Calculated properties

Sc3NiCu2Al3 (No. 189) | r²SCAN | real dielectric function ε1(633 nm) -0.42 | imaginary part of the dielectric constant at a wavelength of 633 nm 22
La2Ni3Si2 (No. 14) | r²SCAN | real dielectric function ε1(633 nm) 0.22 | imaginary part of the dielectric constant at a wavelength of 633 nm 19
LuNi4As2 (No. 136) | r²SCAN | real dielectric function ε1(633 nm) -2.0 | imaginary part of the dielectric constant at a wavelength of 633 nm 15
SrCu2Si (No. 166) | r²SCAN | real dielectric function ε1(633 nm) -4.2 | imaginary part of the dielectric constant at a wavelength of 633 nm 15